Simulation summary

Q: What does r²SCAN+SOC give for the (11-20) surface of CsIBr<sub>2</sub> (R-3m) (9.6 Å film)?
A: The E<sub>vac</sub> − E<sub>VBM</sub> is 5.91 eV.